With r²SCAN, we obtain for an aluminum atom occupying an iron lattice site in FeAuZn intermetallic (P4/nmm) (1 in 8) a ΔE_sub of -0.6 eV. With MACE-MPA-0 (machine-learned potential), we obtain for a molybdenum atom occupying a platinum lattice site in L12 Pt3Ag (1 in 24) a ΔE_sub of -0.5 eV. Calculations on a bismuth atom occupying a selenium lattice site in magnesium cadmium selenide MgCdSe2 (P-4m2) (1 in 16) with MACE-MPA-0 (machine-learned potential) yield a ΔE_sub of 2.5 eV. With vdW-DF2, we obtain for a ruthenium atom occupying an iridium lattice site in ZrTaIr2 intermetallic (P4/mmm) (1 in 16) (remark: doubtful: it includes the strain energy of another functional's geometry) a ΔE_sub of 0.5 eV. With PET-OMat-S (machine-learned potential), we obtain for a ruthenium atom occupying an indium lattice site in PtIn2 intermetallic (Fm-3m) (1 in 16) a ΔE_sub of 2.2 eV. Calculations on a phosphorus atom occupying a sulfur lattice site (6-fold site) in ikunolite (Bi4S3) (R-3m) (1 in 12) with SevenNet-0 (machine-learned potential) (remark: doubtful: it includes the strain energy of another functional's geometry) yield a ΔE_sub of 1.0 eV. Calculations on a lead atom occupying an indium lattice site (site 1 of 3) in indium aluminum arsenide In5Al2As7 (I-4m2) (1 in 10) with HSE (remark: doubtful: it includes the strain energy of another functional's geometry) yield a ΔE_sub of 1.5 eV. With vdW-DF-C09, we obtain for a tantalum atom occupying a vanadium lattice site in ZrNbV4 intermetallic (F-43m) (1 in 16) (remark: doubtful: it includes the strain energy of another functional's geometry) a ΔE_sub of 0.2 eV. With r2SCAN+SOC, we obtain for an yttrium atom occupying a calcium lattice site (6-fold site) in Ca3Cu2 intermetallic (P4/mbm) (1 in 18) (remark: doubtful: it includes the strain energy of another functional's geometry) a ΔE_sub of -0.1 eV. Calculations on a germanium atom occupying a lead lattice site (3-fold site) in minium (Pb3O4) (1 in 12) with AM05 (remark: doubtful: it includes the strain energy of another functional's geometry) yield a ΔE_sub of 0.0 eV. Calculations on a selenium atom occupying a sulfur lattice site in palladium sulfide Pd3S4 (Fd-3m) (1 in 32) with optB88-vdW (remark: doubtful: it includes the strain energy of another functional's geometry) yield a ΔE_sub of 0.3 eV. With r²SCAN, we obtain for a scandium atom occupying a hafnium lattice site in hafnium nickel aluminum antimonide Hf2Ni2AlSb (Fdd2) (1 in 8) a ΔE_sub of 0.2 eV. Calculations on Sb substituting for Te (site 2 of 5) in WMo3Se3Te5 (P1) (1 in 10) with PET-OMat-S (machine-learned potential) (remark: doubtful: it includes the strain energy of another functional's geometry) yield a ΔE_sub of 0.8 eV. Calculations on a carbon atom occupying an oxygen lattice site (3-fold site) in M-GdNbO4 (1 in 16) with r²SCAN (remark: doubtful: it includes the strain energy of another functional's geometry) yield a ΔE_sub of 8.8 eV. With HSE, we obtain for a cobalt atom occupying a nickel lattice site (site 2 of 2) in titanium nickel silicide TiNi3Si8 (R-3m) (1 in 12) a ΔE_sub of -0.4 eV. With HSE, we obtain for a vanadium atom occupying a niobium lattice site in Nb2CSi (P6_3/mmc) (1 in 16) a ΔE_sub of 0.4 eV. With N12, we obtain for Pb substituting for In (6-fold site) in MgSnIn4S8 (R3m) (1 in 8) (remark: doubtful: it includes the strain energy of another functional's geometry) a ΔE_sub of 0.4 eV. With r²SCAN, we obtain for a cobalt atom occupying a germanium lattice site (4-fold site) in Ge3N4 (I4_1/amd) (1 in 12) a ΔE_sub of 2.8 eV. Calculations on a mercury atom occupying a zinc lattice site in Mg3Pt3Zn2 intermetallic (P6_3/mcm) (1 in 8) with r2SCAN+SOC (remark: doubtful: it includes the strain energy of another functional's geometry) yield a ΔE_sub of 0.9 eV. With GGA-PBEsol, we obtain for a cobalt atom occupying a nickel lattice site in Ca4Ni intermetallic (R-3m) (1 in 7) a ΔE_sub of 0.9 eV. With GGA-PBEsol, we obtain for a mercury atom occupying a cadmium lattice site in cadmium zinc telluride CdZn3Te4 (P1) (1 in 4) a ΔE_sub of 0.5 eV. With HSE, we obtain for a copper atom occupying a zinc lattice site in Hf3Pd3Zn2 intermetallic (P6_3/mcm) (1 in 8) a ΔE_sub of 0.5 eV. Calculations on an aluminum atom occupying a gallium lattice site in scandium gallium oxide Sc3GaO (P6_3/mmc) (1 in 6) with r2SCAN+SOC yield a ΔE_sub of 0.4 eV. With HSE, we obtain for a rubidium atom occupying a barium lattice site (site 2 of 2) in barium bismuth oxide Ba2Bi2O7 (Imma) (1 in 8) (remark: doubtful: it includes the strain energy of another functional's geometry) a ΔE_sub of 5.7 eV.